{"compound": "TiZr2O3", "space_group": "P-62m, #189", "system": "gap: HSE06, wavelength: 430, period: 100, width: 30, height: 150", "method": "r²SCAN+U, with independent particles", "film RI at 430 nm": 2.54, "film extinction coefficient at 430 nm": 3.02}
{"compound": "Cs8AlO4", "space_group": "I-42m", "method": "r2SCAN", "formation energy per atom [eV atom⁻¹]": -1.35}
{"compound": "Mg2Cu6Si3", "space_group": "Ibam", "system": "(121) surface", "method": "r2SCAN", "remark": "perhaps lowered by a distortion", "E_surf [J/m^2]": 0.74}
{"compound": "Ga3Cu2AsSe2S2", "space_group": "I-4m2, #119", "method": "r2SCAN", "calculated smallest direct gap [eV]": 0.42}
{"compound": "AlScBiTe3", "space_group": "R-3m, #166", "method": "r²SCAN+D4", "ρ_calc [g cm⁻³]": 5.54, "energy relative to the most stable decomposition products [meV atom⁻¹]": 44}
{"compound": "CuGe2P3", "space_group": "Imm2, #44", "method": "r2SCAN", "shear modulus [GPa]": 58, "E-modulus [GPa]": 143}
{"compound": "WTiO4", "space_group": "Cmmm, #65", "method": "r²SCAN+rVV10", "net magnetization [Bohr magnetons per atom]": 0.00}
{"compound": "Sc2NS", "space_group": "P63/mmc", "system": "(10-11) surface", "method": "r2SCAN", "E_surf [J/m^2]": 1.43}
{"compound": "TiNb5", "space_group": "P-3m1", "system": "(10-12) surface", "method": "r²SCAN+rVV10", "E_surf [J/m^2]": 2.42}
{"compound": "Al2HgGeSb4", "space_group": "I-42m, #121", "system": "temperature: 600, bands: hse06, carriers: electrons, doping: 19", "method": "phonons at Γ and the response to a field (r²SCAN)", "ε_static as supplied to AMSET": 18.2, "effective PO phonon energy ħω_PO [meV]": 15}
{"compound": "Hf6Sr2BaN9", "space_group": "P63/mmc, #194", "method": "r2SCAN", "minimum principal-axis plasma energy ħω_p,min [eV]": 4.46, "plasma frequency anisotropy ω_p,mid/ω_p,max along the principal axes": 1, "solar absorptance of a flat surface [%]": 49, "luminous transmittance in daylight (10 nm film) [%]": 89, "plasmonic figure of merit −ε′/ε″ at 633 nm": 0.00, "reflectance at 633 nm [%]": 21}
{"compound": "LuSe2", "space_group": "P4/nmm", "method": "vdW-DF-cx", "atomic volume [A^3/atom]": 21.4}
{"compound": "ZrI2", "space_group": "P63/mmc, #194", "method": "r²SCAN+D4", "net magnetization [Bohr magnetons per atom]": 0.00}
{"compound": "Hf2FeNiAs2", "space_group": "I-42d", "method": "r2SCAN", "net magnetization [Bohr magnetons per atom]": 0.00}
{"compound": "Al6Ni5O14", "space_group": "Pmma, #51", "method": "r2SCAN", "shear modulus [GPa]": 110, "E-modulus [GPa]": 281}
{"compound": "AlGeP", "space_group": "P3m1", "system": "temperature: 300", "method": "Boltzmann equation in PET-MAD, on a structure that the potential relaxed and DFT didn't", "directionally averaged lattice contribution to the thermal conductivity at 300 K (MLFF + BTE) [W/m·K]": 40.08, "lattice contribution to the thermal conductivity at 300 K, maximum over all directions (Boltzmann transport, machine-learnt potential) [W/m·K]": 47.38, "phonon thermal conductivity κ_ph in the direction where it is lowest, from the Boltzmann equation with an ML potential at 300 K [W/m·K]": 25.47, "max/min LTC anisotropy at 300 K (MLIP-BTE)": 1.86, "directionally averaged lattice thermal conductivity κ_L of the isotopically pure crystal at 300 K from the phonon BTE with an ML potential [W/m·K]": 43.06, "average phonon linewidth-to-frequency ratio at 300 K from the Boltzmann transport equation with a machine-learned interatomic potential [%]": 0.40}